Formula & Symmetry & Method & Width of the hyperbolic region [eV] & Average imaginary part of the interband relative permittivity (800–2500 nm) \\
\hline
Mg$_{2}$Rh$_{2}$Zr & Cmmm, no. 65 & DFT-r2SCAN & 0.00 & 37 \\
Ca$_{4}$SnTl$_{3}$ & P4/mmm, no. 123 & DFT-r2SCAN & 0.00 & 23 \\
Ir$_{2}$Sr$_{2}$Zn & Immm, no. 71 & DFT-r2SCAN & 0.00 & 20 \\
NiSn$_{3}$Y & I4mm, no. 107 & DFT-r2SCAN & 0.00 & 49 \\